NiC$_{2}$N$_{2}$SeS (Cm, No. 8) | rVV10 (remark: without LO-TO splitting) | highest phonon wavenumber at q = 0 (without LO–TO splitting) 2107 cm⁻¹
Al$_{5}$P$_{2}$As$_{2}$Bi (R3m, No. 160) | DFT (r2SCAN) | min. optical phonon freq. at Γ (imag. as negative) 38.39 cm⁻¹
Zn$_{2}$SnO$_{4}$ (Cmmm, No. 65) | DFT (PBEsol) | V/N 11.7 A^3/atom
Cs$_{2}$LiBiCl$_{6}$ (Fm$\bar{3}$m, No. 225) | SevenNet-0+D3(BJ) (machine-learned potential) | V/N 29.5 A^3/atom